Simulation summary

A B-on-N substitution in wurtzite aluminum nitride was studied in r2SCAN with HSE06 band edges, where its zero-phonon line (ZPL) for hole capture at q = -1 equals 3.01 eV, its lattice reorganization energy λ (h⁺ capture, initial q = -1) equals 0.73 eV, its ⟨ħω⟩ (h⁺ capture, initial q = -1) equals 73 meV, its S (Huang–Rhys, lower bound) for h⁺ capture at q = -1 equals 10.1, its classical activation energy for non-radiative capture of a hole by the defect with charge -1 equals 1.76 eV and its Eem (radiative h⁺ capture, initial charge -1) equals 2.28 eV.
Nd on Li's site in Li2HfO3 in C2/c (site 4e at 0 0.24 0.25) was studied in r2SCAN with HSE06 band edges, where its zero-phonon line (ZPL) for hole capture at q = +1 equals 5.07 eV, its lattice reorganization energy λ (h⁺ capture, initial q = +1) equals 1.06 eV, its ⟨ħω⟩ (h⁺ capture, initial q = +1) equals 60 meV, its S (Huang–Rhys, lower bound) for h⁺ capture at q = +1 equals 17.6, its classical activation energy for non-radiative capture of a hole by the defect with charge +1 equals 3.80 eV and its Eem (radiative h⁺ capture, initial charge +1) equals 4.01 eV.
A N-on-S substitution in Ca5SeS4 in C2/m, monoclinic (4i Wyckoff site with reduced coordinates (0.2, 0, 0.3)) was studied in r2SCAN with HSE06 band edges, where its no-phonon line energy for electron trapping by the defect in charge state 0 equals 2.06 eV, its reorganization energy for electron capture by the q = 0 defect equals 0.77 eV, its average phonon energy for electron capture in charge state 0 equals 27 meV, its lower bound on the Huang–Rhys factor S for electron capture in charge state 0 equals 28.3, its classical barrier for nonradiative electron capture in the 0 charge state equals 0.53 eV and its emission peak energy for radiative electron capture in charge state 0 equals 1.28 eV.
A missing O atom in Zn2MoO7Te in P21, monoclinic (Wyckoff position 2a (0.25, 0.99, 0.05)) was studied in r2SCAN with HSE06 band edges, where its zero-phonon line (ZPL) for hole capture at q = 0 equals 2.60 eV, its lattice reorganization energy λ (h⁺ capture, initial q = 0) equals 1.33 eV, its ⟨ħω⟩ (h⁺ capture, initial q = 0) equals 37 meV, its classical activation energy for non-radiative capture of a hole by the defect with charge 0 equals 0.30 eV, its Eem (radiative h⁺ capture, initial charge 0) equals 1.27 eV and its emission FWHM at 300 K for hole capture in charge state 0 equals 0.67 eV.
Within r2SCAN with HSE06 band edges, Y vacancy in orthorhombic Y2TiO5 in Pnma (site 4c at 0.14 0.25 0.56) is found to have a no-phonon line energy for electron trapping by the defect in charge state -2 of 3.21 eV, a reorganization energy for electron capture by the q = -2 defect of 1.17 eV, an average phonon energy for electron capture in charge state -2 of 45 meV, a lower bound on the Huang–Rhys factor S for electron capture in charge state -2 of 26.0, a classical barrier for nonradiative electron capture in the -2 charge state of 0.88 eV and an emission peak energy for radiative electron capture in charge state -2 of 2.03 eV.
Fe on Ga's site in AgGaGeS4 in I-4 was studied in r2SCAN with HSE06 band edges (remark: further charges may be stable), where its zero-phonon line (ZPL) for hole capture at q = -1 equals 1.72 eV, its lattice reorganization energy λ (h⁺ capture, initial q = -1) equals 0.16 eV, its Eem (radiative h⁺ capture, initial charge -1) equals 1.56 eV and its emission FWHM at 300 K for hole capture in charge state -1 equals 0.21 eV.
A Nb-on-U substitution in potassium uranate in I4/mmm, tetragonal was studied in r2SCAN with HSE06 band edges, where its no-phonon line energy for electron trapping by the defect in charge state 0 equals 2.53 eV, its reorganization energy for electron capture by the q = 0 defect equals 1.27 eV, its average phonon energy for electron capture in charge state 0 equals 47 meV, its lower bound on the Huang–Rhys factor S for electron capture in charge state 0 equals 27.0, its classical barrier for nonradiative electron capture in the 0 charge state equals 0.31 eV and its emission peak energy for radiative electron capture in charge state 0 equals 1.26 eV.
An As-on-Sn antisite in chalcopyrite SnMgAs2 was studied in r2SCAN+rVV10 with HSE06 band edges, where its zero-phonon line (ZPL) for hole capture at q = 0 equals 0.87 eV, its lattice reorganization energy λ (h⁺ capture, initial q = 0) equals 0.17 eV, its ⟨ħω⟩ (h⁺ capture, initial q = 0) equals 24 meV, its S (Huang–Rhys, lower bound) for h⁺ capture at q = 0 equals 7.2, its classical activation energy for non-radiative capture of a hole by the defect with charge 0 equals 0.69 eV and its Eem (radiative h⁺ capture, initial charge 0) equals 0.69 eV.
Sm on Ti's site in Ti3GeO8 in C222 (site 4k at 0.25 0.25 0.75) was studied in r2SCAN with HSE06 band edges, where its no-phonon line energy for electron trapping by the defect in charge state 0 equals 2.80 eV, its reorganization energy for electron capture by the q = 0 defect equals 1.39 eV, its average phonon energy for electron capture in charge state 0 equals 54 meV, its lower bound on the Huang–Rhys factor S for electron capture in charge state 0 equals 25.7, its classical barrier for nonradiative electron capture in the 0 charge state equals 0.36 eV and its emission peak energy for radiative electron capture in charge state 0 equals 1.41 eV.
A N-on-O substitution in Ga2Na8O7 in P21/c, monoclinic (atomic position 4e: 0.4, 0.7, 0.72) was studied in r2SCAN with HSE06 band edges, where its zero-phonon line (ZPL) for hole capture at q = -1 equals 2.43 eV, its lattice reorganization energy λ (h⁺ capture, initial q = -1) equals 1.04 eV, its ⟨ħω⟩ (h⁺ capture, initial q = -1) equals 47 meV, its S (Huang–Rhys, lower bound) for h⁺ capture at q = -1 equals 22.3, its classical activation energy for non-radiative capture of a hole by the defect with charge -1 equals 0.46 eV and its Eem (radiative h⁺ capture, initial charge -1) equals 1.39 eV.
Ti on Nb's site in Sr4Nb2O9 in P63/m was studied in r2SCAN with HSE06 band edges (remark: further charges may be stable), where its no-phonon line energy for electron trapping by the defect in charge state 0 equals 4.06 eV, its reorganization energy for electron capture by the q = 0 defect equals 1.44 eV, its average phonon energy for electron capture in charge state 0 equals 52 meV, its lower bound on the Huang–Rhys factor S for electron capture in charge state 0 equals 27.8, its classical barrier for nonradiative electron capture in the 0 charge state equals 1.19 eV and its emission peak energy for radiative electron capture in charge state 0 equals 2.62 eV.
Interstitial H in ZnSeO3 in Pnma was studied in r2SCAN with HSE06 band edges, where its zero-phonon line (ZPL) for hole capture at q = 0 equals 3.06 eV, its lattice reorganization energy λ (h⁺ capture, initial q = 0) equals 1.44 eV, its ⟨ħω⟩ (h⁺ capture, initial q = 0) equals 50 meV, its S (Huang–Rhys, lower bound) for h⁺ capture at q = 0 equals 28.9, its classical activation energy for non-radiative capture of a hole by the defect with charge 0 equals 0.45 eV and its Eem (radiative h⁺ capture, initial charge 0) equals 1.62 eV.